Computed values

compound  symmetry  case  theory  remark  E_f [eV]
cubic perovskite SrFeO3  Pm-3m  neutral Fe vacancy, 35-atom cell, from the pure elements  HSE06  doubtful: it includes the strain energy of another functional's geometry  7.4
Ca2Ni4AlSi3  P-4m2, tetragonal  H_{i}^0, 30 atoms per supercell, pure elements as reference  PBEsol  -  -0.3
Pd8Zn2P  P4/mmm, tetragonal  V_{P}^0, 44 atoms per supercell, pure elements as reference  r2SCAN+D3(BJ)-ATM  -  3.6
La2IrPd3Ga4  P-4m2, tetragonal  Pd_{i}^0, 30 atoms per supercell, pure elements as reference  r2SCAN+SOC  doubtful: it includes the strain energy of another functional's geometry  0.6
Cs2AuBi  Cmcm, orthorhombic  V_{Cs}^0, 32 atoms per supercell, pure elements as reference  SevenNet-0 (machine-learned potential)  -  0.7
Cd2HgZn3Se6  P3m1, trigonal  Zn_{i}^0, 36 atoms per supercell, pure elements as reference  HSE06  doubtful: it includes the strain energy of another functional's geometry  2.4
Sc6PtTe2  P31m, trigonal  V_{Sc}^0 (12-fold site), 27 atoms per supercell, pure elements as reference  r2SCAN  -  1.6
In3GaSe4  R3m, rhombohedral  V_{Se}^0 (site 3 of 4), 32 atoms per supercell, pure elements as reference  LDA  doubtful: it includes the strain energy of another functional's geometry  2.7
Sn2Ge5Si9  P1, triclinic  V_{Si}^0 (site 2 of 9), 32 atoms per supercell, pure elements as reference  vdW-DF-C09  doubtful: it includes the strain energy of another functional's geometry  1.3
Sn3SiGe4  Cm, monoclinic  V_{Ge}^0 (site 1 of 8), 48 atoms per supercell, pure elements as reference  HSE06  doubtful: it includes the strain energy of another functional's geometry  3.1
Ti5TaN6  C2/m, monoclinic  V_{Ti}^0 (site 2 of 3), 36 atoms per supercell, pure elements as reference  WC  doubtful: it includes the strain energy of another functional's geometry  3.2
La2Ir4CuGa3  P-4m2, tetragonal  Cu_{i}^0, 30 atoms per supercell, pure elements as reference  r2SCAN  -  1.4
ZrAgAl  P31m, trigonal  V_{Ag}^0 (next to 6 Al and 3 Zr), 27 atoms per supercell, pure elements as reference  r2SCAN  -  0.9
ScZnCrO4  Imma  neutral Zn-on-Sc antisite, 28-atom cell, from the pure elements  optB88-vdW  doubtful: it includes the strain energy of another functional's geometry  5.8
ScHfCo4  F-43m  neutral Hf vacancy, 24-atom cell, from the pure elements  HSE06  doubtful: it includes the strain energy of another functional's geometry  -9.8
TiNb2Mo3  Cmm2  neutral Nb vacancy (next to 10 Nb and 4 Ti), 24-atom cell, from the pure elements  PET-OMat-S (machine-learned potential)  -  2.6